Calculated properties

Q: What does DFT (LDA) give for a TiAl4(0 0 1) slab [#12] (film 10.2 angstroms in thickness)?
A: The workfunction is 3.8 eV.

Task: estimate the BLYP result for the (1 1 0) facet of gupeiite (Fe3Si) (film 3.9 angstroms in thickness).
Answer: workfunction 4.2 eV

Task: estimate the DFT-PBE result for a Co2NiSi6(1 1 0) slab [#71] (film 9.2 angstroms in thickness).
Answer: workfunction 5.1 eV

Q: What does DFT-PBEsol give for a Si2CGe(1 0 0) slab [#31] (film 5.0 angstroms in thickness)?
A: The workfunction is 4.9 eV.